an isolated pair of neutral O and Ar atoms, lowest electronic state found, relative to the separate atoms
functional: scalar-relativistic r2SCAN
remark: not checked against measurements
interaction energy ΔE_int at 0.1 Å: 10677.7 eV
interaction energy ΔE_int at 0.125 Å: 7501.9 eV
interaction energy ΔE_int at 0.15 Å: 5543.7 eV
interaction energy ΔE_int at 0.2 Å: 3293.4 eV
interaction energy ΔE_int at 0.25 Å: 2081.0 eV
interaction energy ΔE_int at 0.3 Å: 1379.5 eV

amorphous In-Ga-Zn oxide (In:Ga:Zn = 2:1:2), Zn atom (neighbours O at 1.93, 1.94 and 2.11 Å; nearest metal In at 3.00 Å; 1.89 Å from the defect) at an O vacancy (charge +1; the missing O was bonded to 2 In, 1 Ga and 1 Zn; nearest metals Ga at 1.8 Å, Zn at 1.9 Å, In at 2.7 Å, In at 2.7 Å and Zn at 3.3 Å)
functional: HSE06 on r2SCAN geometries
remark: a learned potential made the glass; this form is never the stable one in HSE06
l = 0 component of the spin population in the atom's PAW augmentation sphere: 0.049 electrons
p-electron spin moment of the atom within its PAW sphere: 0.045 electrons
atomic d spin population ρd within the PAW radius: 0.003 electrons

the reaction cyclo[C(CH2CH3)(SiCl)CHCHCHCH]* → (EtCp)* + SiCl* on Si-terminated CoSi2(111)
functional: rev-vdW-DF2
C-Si bond length in the transition state (breaking bond): 2.54 Å
imaginary frequency of the transition state (magnitude, rigid slab): 189 cm^-1
transition-state net Bader charge of the adsorbate: -0.28 e
zero-point energy contribution to the forward activation barrier: -0.03 eV

gas-phase dissociation Zn(dmae) → Zn + dmae, dmae: 2-dimethylaminoethoxo
functional: PBE0-D3(BJ)//ωB97X-D3(BJ)
remark: not checked against measurements
dissociation energy at 0 K: 1.53 eV

gaseous InH2(hmds), name: (bis(trimethylsilyl)amido)dihydridoindium
functional: ωB97M-V without VV10//ωB97X-D3(BJ)
μ: 0.20 D

Ni2Si (dinickel silicide) (Pnma, no. 62), (1 0 0)-oriented surface, outer planes as cut: Ni/Ni/Si/Si at depths of 0.0/0.6/0.9/1.2 Å, axes: 5.0 × 3.7 × 7.0 Å
functional: r2SCAN+rVV10//rev-vdW-DF2
remark: not checked against measurements
surface formation energy: 2.3 J/m²

diamond-cubic germanium, Fe on a lattice site, total magnetic moment 5 μB for q = -1 and 4 μB for q = -2
functional: HISS
remark: such values missed their lab check
spectral width of the emission at T = 0 K (e⁻ capture, initial q = -1): 0.06 eV
emission FWHM at 0 K for hole capture in charge state -2: 0.06 eV

amorphous indium-zinc oxide (1:3 In:Zn), O atom (bonded to 1 In and 3 Zn; 3.42 Å from the defect) at interstitial H (charge +1; as a hydroxyl; nearest metals Zn at 2.4 Å, Zn at 2.4 Å, Zn at 2.5 Å, Zn at 2.9 Å and Zn at 2.9 Å)
functional: r2SCAN
remark: such values missed their lab check; a learned potential made the glass
¹⁷O quadrupole coupling constant (C_Q): 4.66 MHz
quadrupolar asymmetry parameter ηQ: 0.01

hydroxylated monoclinic HfO2(-111) surface (2.3 terminal OH/nm², 2.3 bridging OH/nm²), C atom (in C13H17HfO; bonded to 3 H and O) of the adsorbed product of the step O-H* + Hf(MeCp)2Me(OMe) → O-Hf(MeCp)2(OMe)* + CH4, areal coverage of 0.76 per square nanometer
functional: PBEsol ΔSCF on r2SCAN+rVV10 geometries
remark: its lab check passed, but had no case like this; the product may have lower forms
C 1s BE (vs. E_vac of the adsorbate-free surface, one-point calibration to experiment): 291.19 eV

ZnO (zinc oxide) (P63mc, no. 186), inversion boundary (IDB* model) with (10-10) boundary plane, ε∥ = −2% (biaxial, in-plane, tension positive)
functional: r2SCAN
remark: not checked against measurements
fault energy per unit area: 199 mJ/m²

Ge–Pd pair (neutral atoms, isolated), b = 0 trajectory on the lowest electronic state found, as a function of relative translational energy
functional: scalar-relativistic r2SCAN
remark: not checked against measurements
classical turning point at 1000 eV: 0.627 Å
classical turning point at 3000 eV: 0.454 Å

gaseous LaH2(NH2)⁻, doublet, anion of: amidodihydridolanthanum
functional: ωB97X-D3(BJ)
zero-point energy: 0.824 eV
lowest harmonic frequency: 124 cm^-1
max. harmonic vib. freq.: 3610 cm^-1

diamond cubic Si (Fd-3m), vacancy of Si next to interstitial O, charge +1, spin 1/2, about C2v symmetry, nucleus: Si with 4 Si at 2.36 to 2.37 Å, 5.76 Å from the atom with the most spin, mean of 2 alike
functional: r2SCAN on HSE06 geometries
remark: the isotropic part lacks core polarization
²⁹Si a_iso: -10.2 MHz
²⁹Si anisotropic HFCC A_aniso (A∥ = A_iso + 2A_aniso): 0.65 MHz

amorphous BN with sp² bonding, one Cl2 molecule, static geometry at the minimum-energy site of one simulation cell, centre 3.02 Å from the closest atom of the guest-free glass, closest contact Cl···N = 2.34 Å
functional: r2SCAN+rVV10
remark: the glass is a bond-switching model; for the intact gas, which may also react with the glass
q_Bader(molecule): -0.27 e
separation of the bonded atoms in the molecule: 2.142 Å
maximum atomic displacement of the glass: 0.15 Å
strain energy stored in the glass: 0.18 eV

CuAl2 (copper dialuminide) (I4/mcm, no. 140), Pt on the Al site
functional: r2SCAN
remark: not checked against measurements
formation energy relative to the most stable Pt site in the extreme Cu-rich limit, where a native defect has zero formation energy: 0.38 eV
formation energy relative to the most stable Pt site in the extreme Al-rich limit, where a native defect has zero formation energy: 1.72 eV
relative formation energy of Pt (most stable site = 0) at chemical potentials midway between the two limits: 1.05 eV

*MoCl5 → *MoCl4 + *Cl on Mo(110) predosed with chlorine to 8.0 atoms nm⁻², in-plane cell area 1.12 nm²
functional: harmonic transition-state theory on optB88-vdW//rev-vdW-DF2
remark: the same calculation in rev-vdW-DF2 missed its lab check on clean surfaces' barriers; the layer rearranges into a higher form than its reference, and a lower one may exist; an adsorbed state may be short-lived; the barrier may be too high, as the path starts above the reactants' lowest state; the barrier may be too low, as DFT didn't follow the whole path
log10 of the rate constant of the forward reaction in s⁻¹ at 200 °C: 5.9
log10 of the rate constant of the forward reaction in s⁻¹ at 300 °C: 7.0
log10 of the rate constant of the forward reaction in s⁻¹ at 400 °C: 7.8
log10 of the reverse reaction rate per site in s⁻¹ at unit coverages and 300 °C: 8.7

Cu (copper) (Fm-3m, no. 225), Ti_Cu-B_i pair, periodic simulation cell of 108 sites
functional: RPBE on rescaled r2SCAN geometries
remark: not checked against measurements; the lone B has another site of nearly the same energy
binding energy of the lowest-energy configuration found (positive = attractive): 0.244 eV

porous OSG (SiCOH) network of composition Si27C18O45H54 with three Si atoms for every two methyl groups, one HF molecule, lowest-energy interstitial site of one cell, centre 2.54 Å from the nearest pristine host atom, shortest contact with the host H···O 1.69 Å
functional: r2SCAN on r2SCAN+rVV10 geometries
remark: not checked against measurements; the glass is a bond-switching model
ΔE_sol (free gas → dissolved state, negative if exothermic): -0.42 eV

α-cristobalite SiO2(101) with 4.9 single silanols per nm², reaction O-TaCl4* + GeH4 → O-TaHCl3* + GeH3Cl (ligand swap with a co-reactant; following O-H* + TaCl5 → O-TaCl4* + HCl; the grafted Ta is bonded to one O and one OH of the surface), 1.63 nm² cell
functional: transition-state theory on HSE06-D3(BJ)//r2SCAN+rVV10
remark: not checked against measurements; the products lie above the transition state
log10 of the rate in s⁻¹ per unoccupied site for gas-phase reactant at 1 Torr crossing the barrier at 100 °C: -6.8
log10 of the rate in s⁻¹ per unoccupied site for gas-phase reactant at 1 Torr crossing the barrier at 200 °C: -4.7
log10 of the rate in s⁻¹ per unoccupied site for gas-phase reactant at 1 Torr crossing the barrier at 300 °C: -3.3
log10 of the rate in s⁻¹ per unoccupied site for gas-phase reactant at 1 Torr crossing the barrier at 400 °C: -2.3
log10[k(100 °C)/s⁻¹], starting from the adsorbed state: -2.0
log10[k(200 °C)/s⁻¹], starting from the adsorbed state: 0.9

beta-Ga2O3 (C2/m), As on Ga's site, in its lowest form at each charge
functional: HSE06
remark: not checked against measurements
relaxation volume of the defect with charge 0: 9.1 Å3
rate of change of formation energy with (001) in-plane biaxial tensile strain at charge 0: -148 meV/%
strain derivative of the defect formation energy under uniaxial tension along [100], charge state 0: -45 meV/%

gas-phase dissociative ionization e⁻ + SiMe3(OCH2CF3) → SiMe3 + OCH2CF3⁺ (rearranged) + 2 e⁻
functional: B2GP-PLYP-D3(BJ)//ωB97X-D3(BJ)
remark: not checked against measurements
thermochemical threshold Eth(0 K): 12.95 eV

dissociation of adsorbed Al(CH3)2BrCl into Al(CH3)2Cl* and Br* on Al-terminated Al3Ta(110)
functional: rev-vdW-DF2
remark: this method missed its lab check
barrier height from the adsorbed reactant to the transition state: 0.56 eV

bare Ru(0001), reaction [C4H10O3P]H* + HfCl4 → [C4H10O3P]HfCl3* + HCl at a full inhibitor layer of butylphosphonic acid (bound by BuPO3H2 → PC4H10O3* + ½ H2; 5.7 per nm²), 1.57 nm² cell, gas at 10 Pa
functional: transition-state theory on r2SCAN+rVV10
remark: not checked against measurements; a higher saddle may lie on the way; an unconfirmed saddle; the reference layer relaxed to a lower form; with estimated vibrations
Arrhenius activation energy at 250 °C, relative to the adsorbed state: 1.57 eV
log10 A (s⁻¹), reaction from the adsorbed state, 250 °C: 12.0
log10 of the forward rate constant from the adsorbed state (s⁻¹) at 250 °C: -3.1
log10 of the reaction probability at 250 °C: -18.3

reaction Ni(CH2CHCH)(Cp)* → Ni(Cp)* + CH2CHCH* on Ni(111)
functional: optB88-vdW//rev-vdW-DF2
remark: the same calculation in rev-vdW-DF2 missed its lab check
barrier height from the adsorbed reactant to the transition state: 0.19 eV

low-density a-InGaZnO4 (ρ = 5.24 g/cm³), O atom (bonded to 4 In at 2.11 to 2.25 Å), defect-free, melt-quenched sample 2
functional: LAK on r2SCAN geometries
remark: such values missed their lab check; a learned potential made the glass
¹⁷O quadrupole coupling constant (C_Q): -2.12 MHz

bare Mo(110) surface relative to amorphous SiO2 with 4.1 OH nm⁻², initial uptake of methoxo(methyl)bis(methylcyclopentadienyl)hafnium with no inhibitor, precursor pressure of 10 Pa
functional: transition-state theory on rev-vdW-DF2//r2SCAN+rVV10 (no better than guessing on published processes)
remark: this method missed its lab check on sticking probabilities; first steps on ideal surfaces, not a film's selectivity; one patch of a glass that a learned potential made; the reference surface relaxed to a lower form; the slab has a lower form; this approach missed its lab check on selectivity; uptake on Mo(110) may be too high
lg of the substrate-to-substrate uptake rate ratio, Mo(110) divided by SiO2, T = 150 °C: 0.1
lg of the substrate-to-substrate uptake rate ratio, Mo(110) divided by SiO2, T = 250 °C: 0.9
lg of the substrate-to-substrate uptake rate ratio, Mo(110) divided by SiO2, T = 350 °C: 1.9

bare W(110), reaction HfCl4 → HfCl3* + Cl* at a full inhibitor layer of butanethiol (bound by BuSH → C4H9* + S* + ½ H2; 2.7 per nm²), 1.48 nm² cell, gas at 10 Pa
functional: transition-state theory on rev-vdW-DF2//r2SCAN+rVV10
remark: not checked against measurements; from a constrained structure, not a true saddle; the inhibitors move aside, over an unknown barrier; the product can fall back, so it assumes a further step that takes 1 s; the top may be a constrained point on the way into the layer; with estimated vibrations
log10(r_net / s⁻¹) per site at 150 °C, competing reactions neglected: -6.9
log10(r_net / s⁻¹) per site at 250 °C, competing reactions neglected: -8.2
log10(r_net / s⁻¹) per site at 350 °C, competing reactions neglected: -9.1

wurtzite AlN (0001) slab model (space group P63mc, 4 cation layers, no substrate), 2×2 surface unit cell, area 33 Å², 3 F⁻ added to the positively charged face and an equal number of H⁺ to the negatively charged face
functional: one-shot HSE06 on r2SCAN+rVV10 orbitals and geometries
remark: not checked against measurements; rough, as the bare film leaves this phase
formation energy per pair of surface charges from the clean film and HF (negative when energetically favoured): -3.120 eV

O2 adsorbed on N/Ti-terminated TiN(100)
functional: rev-vdW-DF2
remark: this method missed its lab check on binding energies
Gibbs free energy change on adsorption (harmonic) at 200 °C and 10 Pa: -1.78 eV
Gibbs free energy change on adsorption (harmonic) at 300 °C and 10 Pa: -1.53 eV
Gibbs free energy change on adsorption (harmonic) at 400 °C and 10 Pa: -1.27 eV

reaction CH3C* → CH3* + C* on N-terminated ε-TaN(10-11)
functional: rev-vdW-DF2
C–C distance at the transition state (breaking bond): 2.28 Å
imaginary frequency of the transition state (magnitude, rigid slab): 328 cm^-1
transition-state net Bader charge of the adsorbate: -1.37 e
zero-point energy contribution to the forward activation barrier: -0.09 eV

bixbyite indium oxide, Ge on the In site, In position of site symmetry S6, defect charge +1, defect density 1E20/cm³, electron-phonon scattering not included
functional: HSE06 (partly with r2SCAN force constants) + T-matrix and Boltzmann transport
remark: the same calculation in r2SCAN missed its lab check on dopants that give free carriers
lattice thermal conductivity at 300 K with defect scattering from the mass difference only: 12.6 W m⁻¹ K⁻¹

free-standing brookite TiO2(100) slab with 6 cation layers, 3 adsorbed H2O per face per 28 Å² surface unit cell, indices based on a 9.2 × 5.4 × 5.1 Å unit cell
functional: HSE06 on r2SCAN+rVV10 geometries
remark: not checked against measurements; these methods wrongly put other TiO2 phases below rutile
0 K formation energy E_f relative to bulk rutile (P42/mnm) and H2O(g): -162.0 meV per cation
energy of the bulk counterpart above bulk rutile (P42/mnm): -41.7 meV per cation